Simulation summary

monoclinic ZrO2 (P21/c), Cl on O's site next to Sc on Zr's site, charge +1, spin 1/2, on the O site with 3 Zr at a mean 2.09 Å, about C1 symmetry, nucleus: Zr with 7 O at 2.06 to 2.26 Å, 2.26 Å from the atom with the most spin
functional: DD-PBE0 on HSE06 geometries
remark: this charge is never the stable one; the isotropic part lacks core polarization
⁹¹Zr anisotropic hyperfine coupling constant b (A∥ = a + 2b): 0.34 MHz